NaEuSiO4 (Pnma) / r2SCAN / depth of the other spin channel's band edge below the valence band maximum: 0.55 eV / fully spin-polarised energy range at the bottom of the conduction band: 3.77 eV
Ag4In2Ga5 (Immm) / r2SCAN / Ag 4d partial density of states at the Fermi level per eV per Ag atom: 0.054 / In 5s partial density of states at the Fermi level per eV per In atom: 0.14 / In 5p partial density of states at the Fermi level per eV per In atom: 0.25 / Ga 4s partial density of states at the Fermi level per eV per Ga atom: 0.086 / Ga 4p partial density of states at the Fermi level per eV per Ga atom: 0.32
BiSe2 (C2/m) / r²SCAN+rVV10 / 11 component of the elastic stiffness tensor in Voigt notation: 51.0 GPa / 12 component of the elastic stiffness tensor in Voigt notation: 4.9 GPa / 13 component of the elastic stiffness tensor in Voigt notation: 15.6 GPa / 22 component of the elastic stiffness tensor in Voigt notation: 69.3 GPa / 23 component of the elastic stiffness tensor in Voigt notation: 21.1 GPa / 33 component of the elastic stiffness tensor in Voigt notation: 59.7 GPa
BaAgS5 (C2/c) / r²SCAN+rVV10 / imaginary dielectric function ε2 (interband only) at 3 eV: 2.8 / imaginary dielectric function ε2 (interband only) at 5 eV: 5.1